Crystal  Space group  Functional  Absorption cross section per particle volume (C_abs/V) for a small sphere immersed in water, 400 to 700 nm [μm²/μm³]  Absorption cross section per particle volume (C_abs/V) for a small sphere immersed in water, 700 to 1350 nm [μm²/μm³]
Cu15Zn  P4/mmm  r2SCAN meta-GGA  28  0.91
Sr2Pd4ZnAs3  P-4m2  r2SCAN meta-GGA  30  7.6
Y-Ir-Ga compound Y3Ir3Ga  #63  r2SCAN meta-GGA  17  4.8
La-Pd-Zn-Ga compound La2Pd4ZnGa3  #115  r2SCAN meta-GGA  27  5.4
Sr-Ca-Au compound SrCa3Au2  #26  r2SCAN meta-GGA  52  6.2
gold tin fluoride (AuSnF)  #5  r2SCAN meta-GGA  21  6.4
yttrium scandium hafnium arsenide (YSc2HfAs4)  #10  r2SCAN meta-GGA  12  7.8
La-Rh-Au compound La2RhAu3  #25  r2SCAN meta-GGA  18  6.8